DFT-LDA gives orthorhombic Mo₂AgCu₃Te₈ (F222) (remark: doubtful: it includes the strain energy of another functional's geometry) a ΔE_mix vs. P-42m Cu₂MoTe₄ and P-42m Ag₂MoTe₄ of 1.447 meV atom⁻¹.